Computed values

When a tetragonal Pd$_5$Ca$_2$As$_2$(001) slab (P4/mmm) is calculated with r2SCAN, the surface energy γ is 0.76 J/m^2. We ran r2SCAN on the (311) surface of Ba2MgSeO6 (Fm-3m) (remark: may be polar) and found that its surface energy γ is 1.13 J/m^2. We ran r2SCAN on the (210) surface of Fe2TiAl (Fm-3m) and found that its surface energy γ is 2.25 J/m^2. When a D019 Ni$_3$Zr(10$\bar{1}$0) slab (P6$_3$/mmc) (non-spin-polarized) is calculated with PBEsol, the surface energy γ is 2.37 J/m^2. We ran r2SCAN on a rhombohedral Bi$_6$SbO$_{12}$(14$\bar{5}$0) slab (R$\bar{3}$) (remark: perhaps lowered by a distortion) and found that its surface energy γ is 0.39 J/m^2. We ran r2SCAN on an orthorhombic SnSr$_3$H$_2$(110) slab (Cmcm) and found that its surface energy γ is 0.71 J/m^2. We ran r2SCAN on a cubic CeB$_{12}$(100) slab (Fm$\bar{3}$m) and found that its surface energy γ is 2.81 J/m^2. We ran r2SCAN+rVV10 on an orthorhombic ordered Hg$_{0.25}$Zn$_{0.75}$Te(100) slab (Pmn2$_1$) and found that its surface energy γ is 0.34 J/m^2. When an orthorhombic BaBiO$_4$B(100) slab (Pnma) is calculated with r2SCAN, the surface energy γ is 0.41 J/m^2. When an orthorhombic Rb$_2$Se$_2$S(221) slab (Cmc2$_1$) is calculated with r2SCAN+rVV10, the surface energy γ is 0.28 J/m^2. When a tetragonal Zr$_2$Ge(001) slab (I4/mcm) is calculated with r2SCAN, the surface energy γ is 2.01 J/m^2. When a tetragonal Au$_3$Mg$_2$(112) slab (I4/mmm) is calculated with r2SCAN, the surface energy γ is 0.95 J/m^2. We ran r2SCAN on the (01-15) surface of beta-MoB2 (R-3m) and found that its surface energy γ is 2.93 J/m^2. We ran r2SCAN on the (201) surface of Mg2In5 (C2/c) and found that its surface energy γ is 0.39 J/m^2. We ran r2SCAN on a monoclinic KRbCO$_3$(112) slab (C2/c) and found that its surface energy γ is 0.34 J/m^2. When the (110) surface of defect stannite ZnGa2Se4 (I-42m) is calculated with r2SCAN+rVV10 (remark: may be polar), the surface energy γ is 0.89 J/m^2.